Calculations on the model's only Al atom bonded to six O in the amorphous Al2O3 in a stack of amorphous Al2O3 film with W(110) top and bottom electrodes and 6.2 × 10¹⁴ cm⁻² of extra oxygen with PBEsol on r2SCAN geometries (remark: atoms' shifts narrowly missed their lab check; one small model of the interface; the stack has a lower, rebuilt form; the shift's zero is unsure by a few tenths of an eV; the frozen core made Al's shifts 12% off in test molecules) yield an initial-state Al 2p binding-energy shift (relative to the mean line 3 to 5.5 Å from the metal in the amorphous Al2O3) of 0.37 eV.